Simulation summary

Within LDA, a sheet of InS (uniaxial strain of -1.5% in the sheet plane, transverse to the shortest primitive vector) is found to have an E_vac − E_CBM of 4.74 eV. A sheet of TiHf4Se10 (strained +2% along both in-plane axes) was studied in GGA-PBEsol, where its E_vac − E_CBM equals 5.32 eV. A sheet of CrTiCl6 was studied in HSE, where its E_vac − E_CBM equals 4.64 eV. A sheet of WMoTe4 was studied in GGA-PBEsol, where its E_vac − E_CBM equals 3.75 eV. A sheet of ZrSSe was studied in GGA-PBE, where its E_vac − E_CBM equals 5.19 eV. Within GGA-PBE, a sheet of BiSBr is found to have an E_vac − E_CBM of 4.95 eV. Within GGA-PBE, a sheet of CdSe (remark: doubtful) is found to have an E_vac − E_CBM of 4.17 eV. A sheet of InScSe2Te was studied in PW91 (remark: doubtful), where its E_vac − E_CBM equals 4.78 eV. A sheet of Sn2NBr (uniaxial strain of -0.8% in the sheet plane, transverse to the shortest primitive vector) was studied in HSE06@PBE, where its E_vac − E_CBM equals 4.59 eV. A sheet of Hf4ZrSe10 (+4.8% biaxial strain in its plane) was studied in r²SCAN, where its E_vac − E_CBM equals 4.92 eV. A sheet of CdBi2Se4 (on the lattice of PbBi2Se4) was studied in HSE06+D3(BJ), where its E_vac − E_CBM equals 4.93 eV. A sheet of SnHfS4 was studied in GGA-PBE, where its E_vac − E_CBM equals 6.29 eV. A sheet of Mo3WS8 (uniaxial Δa/a0 = +4.5% at fixed transverse dimensions, with a the shortest lattice vector) was studied in r²SCAN, where its E_vac − E_CBM equals 4.68 eV. Within GGA-PBE, a sheet of Sc2Te3 (+2% uniaxial strain along a shortest lattice vector, other dimensions held) is found to have an E_vac − E_CBM of 4.72 eV. Within LDA, a sheet of InSe is found to have an E_vac − E_CBM of 4.40 eV. Within HSE06@PBE, a sheet of HfSSe is found to have an E_vac − E_CBM of 4.59 eV. Within GGA-PBE, a sheet of GaInSe2 (strained +1.5% along both in-plane axes) (remark: doubtful) is found to have an E_vac − E_CBM of 4.73 eV. Within r²SCAN, a sheet of GeSSe (remark: doubtful) is found to have an E_vac − E_CBM of 5.92 eV. Within GGA-PBE, a sheet of MoWS4 is found to have an E_vac − E_CBM of 3.99 eV. A sheet of Sn2Si4As3P3 was studied in r²SCAN, where its E_vac − E_CBM equals 3.88 eV. A sheet of WSeTe was studied in GGA-PBEsol (remark: doubtful), where its E_vac − E_CBM equals 3.87 eV. Within HSE06@PBE, a sheet of YLaGeI2 (strained +0.75% along both in-plane axes) (remark: doubtful) is found to have an E_vac − E_CBM of 4.20 eV. Within WC, a sheet of Cd2SSe (remark: doubtful) is found to have an E_vac − E_CBM of 4.73 eV. A sheet of VTe2 was studied in r²SCAN, where its E_vac − E_CBM equals 4.88 eV. A sheet of P2Se3 (uniaxial strain of +1% in the sheet plane, transverse to the shortest primitive vector) was studied in GGA-PBEsol, where its E_vac − E_CBM equals 3.68 eV. A sheet of Sb4S3Se3 was studied in GGA-PBEsol (remark: doubtful), where its E_vac − E_CBM equals 4.52 eV. A sheet of GaTe (-1% biaxial strain in its plane) was studied in LDA, where its E_vac − E_CBM equals 4.02 eV. A sheet of InTe (using the InSe cell parameters) was studied in GGA-PBE, where its E_vac − E_CBM equals 3.78 eV. Within r²SCAN, a sheet of GeBi2S2Te2 (uniaxial strain of +3.2% in the sheet plane, transverse to the shortest primitive vector, no Poisson relaxation) (remark: doubtful) is found to have an E_vac − E_CBM of 4.85 eV. A sheet of BiMnSbS4 was studied in LAK (remark: doubtful), where its E_vac − E_CBM equals 4.11 eV. A sheet of ZrCl2 was studied in r²SCAN, where its E_vac − E_CBM equals 3.96 eV. A sheet of YOBr was studied in HSE, where its E_vac − E_CBM equals 2.00 eV.